A neutral S vacancy defect (5-fold site) in covellite CuS (36-atom cell, S-rich) was studied in DFT (PBE), where its formation energy equals 2.59 eV.
Within DFT (PBE), the (11-20) surface of BaCd2P2 in P-3m1 (6.7 Å film) is found to have a surface energy of 0.58 J/m2.